{"compound": "Hf₃Ni₄As₄", "space_group": "Pm", "method": "a learned potential, on slabs that it relaxed and DFT didn't", "average surface energy of the equilibrium crystal shape from slabs relaxed with a machine-learned potential rather than DFT [J/m²]": 1.72, "surface area share of the dominant form in the equilibrium morphology (slabs relaxed by ML potential, not DFT) [%]": 22, "equilibrium morphology flatness from MLFF-optimised slabs without DFT re-optimisation": 1.162, "equilibrium crystal shape (ECS) elongation from MLFF-relaxed slabs without DFT relaxation": 1, "Wulff particle sphericity Ψ (surface slabs relaxed by a machine-learning force field, not DFT)": 0.95}
{"compound": "Ti₆Ni₁₆Si₇", "space_group": "Fm-3m", "method": "a learned potential, on slabs that it relaxed and DFT didn't", "average surface energy of the equilibrium crystal shape from slabs relaxed with a machine-learned potential rather than DFT [J/m²]": 2.657, "surface area share of the dominant form in the equilibrium morphology (slabs relaxed by ML potential, not DFT) [%]": 43, "equilibrium morphology flatness from MLFF-optimised slabs without DFT re-optimisation": 1, "equilibrium crystal shape (ECS) elongation from MLFF-relaxed slabs without DFT relaxation": 1, "Wulff particle sphericity Ψ (surface slabs relaxed by a machine-learning force field, not DFT)": 0.98}
{"compound": "FeSi₃", "space_group": "P2₁/m", "method": "a learned potential, on slabs that it relaxed and DFT didn't", "average surface energy of the equilibrium crystal shape from slabs relaxed with a machine-learned potential rather than DFT [J/m²]": 1.82, "surface area share of the dominant form in the equilibrium morphology (slabs relaxed by ML potential, not DFT) [%]": 20, "equilibrium morphology flatness from MLFF-optimised slabs without DFT re-optimisation": 1.01, "equilibrium crystal shape (ECS) elongation from MLFF-relaxed slabs without DFT relaxation": 1.05, "Wulff particle sphericity Ψ (surface slabs relaxed by a machine-learning force field, not DFT)": 0.96}
{"compound": "Mn₂O(BO₃)", "space_group": "P2₁/c", "method": "a learned potential, on slabs that it relaxed and DFT didn't", "average surface energy of the equilibrium crystal shape from slabs relaxed with a machine-learned potential rather than DFT [J/m²]": 0.92, "surface area share of the dominant form in the equilibrium morphology (slabs relaxed by ML potential, not DFT) [%]": 59, "equilibrium morphology flatness from MLFF-optimised slabs without DFT re-optimisation": 1.44, "equilibrium crystal shape (ECS) elongation from MLFF-relaxed slabs without DFT relaxation": 1.31, "Wulff particle sphericity Ψ (surface slabs relaxed by a machine-learning force field, not DFT)": 0.83}
{"compound": "La₃GaO₆", "space_group": "Cmc2₁", "method": "a learned potential, on slabs that it relaxed and DFT didn't", "average surface energy of the equilibrium crystal shape from slabs relaxed with a machine-learned potential rather than DFT [J/m²]": 1.18, "surface area share of the dominant form in the equilibrium morphology (slabs relaxed by ML potential, not DFT) [%]": 46, "equilibrium morphology flatness from MLFF-optimised slabs without DFT re-optimisation": 1.14, "equilibrium crystal shape (ECS) elongation from MLFF-relaxed slabs without DFT relaxation": 1.139, "Wulff particle sphericity Ψ (surface slabs relaxed by a machine-learning force field, not DFT)": 0.92}
{"compound": "Li₄CoH₅", "space_group": "I4/m", "system": "face: (0 0 1)", "method": "a learned potential, on slabs that it relaxed and DFT didn't", "average surface energy of the equilibrium crystal shape from slabs relaxed with a machine-learned potential rather than DFT [J/m²]": 0.57, "surface area share of the dominant form in the equilibrium morphology (slabs relaxed by ML potential, not DFT) [%]": 49, "equilibrium morphology flatness from MLFF-optimised slabs without DFT re-optimisation": 1, "equilibrium crystal shape (ECS) elongation from MLFF-relaxed slabs without DFT relaxation": 1.02, "Wulff particle sphericity Ψ (surface slabs relaxed by a machine-learning force field, not DFT)": 0.88, "relative area of the {001} form in the equilibrium morphology (slabs optimised with a machine-learning force field, not by DFT) [%]": 17}
{"compound": "beta-MgMoO4", "space_group": "C2/m", "method": "a learned potential, on slabs that it relaxed and DFT didn't", "average surface energy of the equilibrium crystal shape from slabs relaxed with a machine-learned potential rather than DFT [J/m²]": 0.44, "surface area share of the dominant form in the equilibrium morphology (slabs relaxed by ML potential, not DFT) [%]": 70, "equilibrium morphology flatness from MLFF-optimised slabs without DFT re-optimisation": 1.02, "equilibrium crystal shape (ECS) elongation from MLFF-relaxed slabs without DFT relaxation": 1.55, "Wulff particle sphericity Ψ (surface slabs relaxed by a machine-learning force field, not DFT)": 0.802}
{"compound": "Ba2BiInSe5", "space_group": "Cmc21", "method": "a learned potential, on slabs that it relaxed and DFT didn't", "average surface energy of the equilibrium crystal shape from slabs relaxed with a machine-learned potential rather than DFT [J/m²]": 0.62, "surface area share of the dominant form in the equilibrium morphology (slabs relaxed by ML potential, not DFT) [%]": 38, "equilibrium morphology flatness from MLFF-optimised slabs without DFT re-optimisation": 1.04, "equilibrium crystal shape (ECS) elongation from MLFF-relaxed slabs without DFT relaxation": 1.12, "Wulff particle sphericity Ψ (surface slabs relaxed by a machine-learning force field, not DFT)": 0.95}
{"compound": "Sc₃ZrO₆", "space_group": "P2₁/m", "method": "a learned potential, on slabs that it relaxed and DFT didn't", "average surface energy of the equilibrium crystal shape from slabs relaxed with a machine-learned potential rather than DFT [J/m²]": 1.62, "surface area share of the dominant form in the equilibrium morphology (slabs relaxed by ML potential, not DFT) [%]": 27, "equilibrium morphology flatness from MLFF-optimised slabs without DFT re-optimisation": 1.06, "equilibrium crystal shape (ECS) elongation from MLFF-relaxed slabs without DFT relaxation": 1.12, "Wulff particle sphericity Ψ (surface slabs relaxed by a machine-learning force field, not DFT)": 0.92}
{"compound": "germanium(IV) oxide", "space_group": "Ibam", "system": "face: (1 1 0)", "method": "a learned potential, on slabs that it relaxed and DFT didn't", "average surface energy of the equilibrium crystal shape from slabs relaxed with a machine-learned potential rather than DFT [J/m²]": 1.447, "surface area share of the dominant form in the equilibrium morphology (slabs relaxed by ML potential, not DFT) [%]": 34, "equilibrium morphology flatness from MLFF-optimised slabs without DFT re-optimisation": 1.25, "equilibrium crystal shape (ECS) elongation from MLFF-relaxed slabs without DFT relaxation": 1.04, "Wulff particle sphericity Ψ (surface slabs relaxed by a machine-learning force field, not DFT)": 0.94, "relative area of the {110} form in the equilibrium morphology (slabs optimised with a machine-learning force field, not by DFT) [%]": 2}
{"compound": "RbGe₃As₃", "space_group": "Pnma", "method": "a learned potential, on slabs that it relaxed and DFT didn't", "average surface energy of the equilibrium crystal shape from slabs relaxed with a machine-learned potential rather than DFT [J/m²]": 0.53, "surface area share of the dominant form in the equilibrium morphology (slabs relaxed by ML potential, not DFT) [%]": 33, "equilibrium morphology flatness from MLFF-optimised slabs without DFT re-optimisation": 1.72, "equilibrium crystal shape (ECS) elongation from MLFF-relaxed slabs without DFT relaxation": 1.01, "Wulff particle sphericity Ψ (surface slabs relaxed by a machine-learning force field, not DFT)": 0.88}
{"compound": "Ba3Al3N5", "space_group": "P-1", "method": "a learned potential, on slabs that it relaxed and DFT didn't", "average surface energy of the equilibrium crystal shape from slabs relaxed with a machine-learned potential rather than DFT [J/m²]": 0.94, "surface area share of the dominant form in the equilibrium morphology (slabs relaxed by ML potential, not DFT) [%]": 25, "equilibrium morphology flatness from MLFF-optimised slabs without DFT re-optimisation": 1.72, "equilibrium crystal shape (ECS) elongation from MLFF-relaxed slabs without DFT relaxation": 1.03, "Wulff particle sphericity Ψ (surface slabs relaxed by a machine-learning force field, not DFT)": 0.87}
{"compound": "Wadsley–Roth Nb₉VO₂₅", "method": "a learned potential, on slabs that it relaxed and DFT didn't", "average surface energy of the equilibrium crystal shape from slabs relaxed with a machine-learned potential rather than DFT [J/m²]": 1.14, "surface area share of the dominant form in the equilibrium morphology (slabs relaxed by ML potential, not DFT) [%]": 33, "equilibrium morphology flatness from MLFF-optimised slabs without DFT re-optimisation": 1.14, "equilibrium crystal shape (ECS) elongation from MLFF-relaxed slabs without DFT relaxation": 1, "Wulff particle sphericity Ψ (surface slabs relaxed by a machine-learning force field, not DFT)": 0.92}
{"compound": "ordered Mg₀.₂₅Hg₀.₅Cd₀.₂₅Te", "space_group": "I-42m", "system": "face: (1 0 0)", "method": "a learned potential, on slabs that it relaxed and DFT didn't", "average surface energy of the equilibrium crystal shape from slabs relaxed with a machine-learned potential rather than DFT [J/m²]": 0.32, "surface area share of the dominant form in the equilibrium morphology (slabs relaxed by ML potential, not DFT) [%]": 37, "equilibrium morphology flatness from MLFF-optimised slabs without DFT re-optimisation": 1.44, "equilibrium crystal shape (ECS) elongation from MLFF-relaxed slabs without DFT relaxation": 1, "Wulff particle sphericity Ψ (surface slabs relaxed by a machine-learning force field, not DFT)": 0.88, "relative area of the {100} form in the equilibrium morphology (slabs optimised with a machine-learning force field, not by DFT) [%]": 0.00}
{"compound": "Zr₅Ge₃", "space_group": "P6₃/mcm", "method": "a learned potential, on slabs that it relaxed and DFT didn't", "average surface energy of the equilibrium crystal shape from slabs relaxed with a machine-learned potential rather than DFT [J/m²]": 2.10, "surface area share of the dominant form in the equilibrium morphology (slabs relaxed by ML potential, not DFT) [%]": 31, "equilibrium morphology flatness from MLFF-optimised slabs without DFT re-optimisation": 1.12, "equilibrium crystal shape (ECS) elongation from MLFF-relaxed slabs without DFT relaxation": 1, "Wulff particle sphericity Ψ (surface slabs relaxed by a machine-learning force field, not DFT)": 0.97}
{"compound": "GdCuO₂", "space_group": "R-3m", "method": "a learned potential, on slabs that it relaxed and DFT didn't", "average surface energy of the equilibrium crystal shape from slabs relaxed with a machine-learned potential rather than DFT [J/m²]": 0.91, "surface area share of the dominant form in the equilibrium morphology (slabs relaxed by ML potential, not DFT) [%]": 83, "equilibrium morphology flatness from MLFF-optimised slabs without DFT re-optimisation": 1, "equilibrium crystal shape (ECS) elongation from MLFF-relaxed slabs without DFT relaxation": 1.489, "Wulff particle sphericity Ψ (surface slabs relaxed by a machine-learning force field, not DFT)": 0.84}
{"compound": "Ba5V5O14", "space_group": "P-3m1", "method": "a learned potential, on slabs that it relaxed and DFT didn't", "average surface energy of the equilibrium crystal shape from slabs relaxed with a machine-learned potential rather than DFT [J/m²]": 1.05, "surface area share of the dominant form in the equilibrium morphology (slabs relaxed by ML potential, not DFT) [%]": 32, "equilibrium morphology flatness from MLFF-optimised slabs without DFT re-optimisation": 1, "equilibrium crystal shape (ECS) elongation from MLFF-relaxed slabs without DFT relaxation": 1.07, "Wulff particle sphericity Ψ (surface slabs relaxed by a machine-learning force field, not DFT)": 0.97}
{"compound": "CaRh6Si4", "space_group": "P-6m2", "method": "a learned potential, on slabs that it relaxed and DFT didn't", "average surface energy of the equilibrium crystal shape from slabs relaxed with a machine-learned potential rather than DFT [J/m²]": 2.31, "surface area share of the dominant form in the equilibrium morphology (slabs relaxed by ML potential, not DFT) [%]": 41, "equilibrium morphology flatness from MLFF-optimised slabs without DFT re-optimisation": 1.04, "equilibrium crystal shape (ECS) elongation from MLFF-relaxed slabs without DFT relaxation": 1, "Wulff particle sphericity Ψ (surface slabs relaxed by a machine-learning force field, not DFT)": 0.97}
{"compound": "zinc carbodiimide", "space_group": "I-42d", "method": "a learned potential, on slabs that it relaxed and DFT didn't", "average surface energy of the equilibrium crystal shape from slabs relaxed with a machine-learned potential rather than DFT [J/m²]": 0.63, "surface area share of the dominant form in the equilibrium morphology (slabs relaxed by ML potential, not DFT) [%]": 72, "equilibrium morphology flatness from MLFF-optimised slabs without DFT re-optimisation": 1, "equilibrium crystal shape (ECS) elongation from MLFF-relaxed slabs without DFT relaxation": 2.16, "Wulff particle sphericity Ψ (surface slabs relaxed by a machine-learning force field, not DFT)": 0.815}
{"compound": "GdV₂O₄", "space_group": "Pnma", "method": "a learned potential, on slabs that it relaxed and DFT didn't", "average surface energy of the equilibrium crystal shape from slabs relaxed with a machine-learned potential rather than DFT [J/m²]": 1.79, "surface area share of the dominant form in the equilibrium morphology (slabs relaxed by ML potential, not DFT) [%]": 21, "equilibrium morphology flatness from MLFF-optimised slabs without DFT re-optimisation": 1.09, "equilibrium crystal shape (ECS) elongation from MLFF-relaxed slabs without DFT relaxation": 1, "Wulff particle sphericity Ψ (surface slabs relaxed by a machine-learning force field, not DFT)": 0.963}
{"compound": "Mn₃Ga₂O₈", "space_group": "C2/m", "method": "a learned potential, on slabs that it relaxed and DFT didn't", "average surface energy of the equilibrium crystal shape from slabs relaxed with a machine-learned potential rather than DFT [J/m²]": 1.13, "surface area share of the dominant form in the equilibrium morphology (slabs relaxed by ML potential, not DFT) [%]": 34, "equilibrium morphology flatness from MLFF-optimised slabs without DFT re-optimisation": 1.463, "equilibrium crystal shape (ECS) elongation from MLFF-relaxed slabs without DFT relaxation": 1.38, "Wulff particle sphericity Ψ (surface slabs relaxed by a machine-learning force field, not DFT)": 0.87}
{"compound": "Ca₅Al₂Bi₆", "space_group": "Pbam", "method": "a learned potential, on slabs that it relaxed and DFT didn't", "average surface energy of the equilibrium crystal shape from slabs relaxed with a machine-learned potential rather than DFT [J/m²]": 0.61, "surface area share of the dominant form in the equilibrium morphology (slabs relaxed by ML potential, not DFT) [%]": 35, "equilibrium morphology flatness from MLFF-optimised slabs without DFT re-optimisation": 1.349, "equilibrium crystal shape (ECS) elongation from MLFF-relaxed slabs without DFT relaxation": 1.13, "Wulff particle sphericity Ψ (surface slabs relaxed by a machine-learning force field, not DFT)": 0.93}
{"compound": "Li₂HgSiSe₄", "space_group": "Pmn2₁", "method": "a learned potential, on slabs that it relaxed and DFT didn't", "average surface energy of the equilibrium crystal shape from slabs relaxed with a machine-learned potential rather than DFT [J/m²]": 0.38, "surface area share of the dominant form in the equilibrium morphology (slabs relaxed by ML potential, not DFT) [%]": 46, "equilibrium morphology flatness from MLFF-optimised slabs without DFT re-optimisation": 1.189, "equilibrium crystal shape (ECS) elongation from MLFF-relaxed slabs without DFT relaxation": 1.55, "Wulff particle sphericity Ψ (surface slabs relaxed by a machine-learning force field, not DFT)": 0.85}
{"compound": "Mn6Fe7", "space_group": "R-3m", "method": "a learned potential, on slabs that it relaxed and DFT didn't", "average surface energy of the equilibrium crystal shape from slabs relaxed with a machine-learned potential rather than DFT [J/m²]": 2.335, "surface area share of the dominant form in the equilibrium morphology (slabs relaxed by ML potential, not DFT) [%]": 18, "equilibrium morphology flatness from MLFF-optimised slabs without DFT re-optimisation": 1.01, "equilibrium crystal shape (ECS) elongation from MLFF-relaxed slabs without DFT relaxation": 1, "Wulff particle sphericity Ψ (surface slabs relaxed by a machine-learning force field, not DFT)": 0.99}